First-principles data

Formula, Symmetry, Functional, Reflectance at a wavelength of 450 nm [%], Reflectance at a wavelength of 550 nm [%], Reflectance at a wavelength of 633 nm [%], Reflectance at a wavelength of 650 nm [%]
RhPdZnGa, F-43m, r2SCAN meta-GGA, 41, 49, 50, 49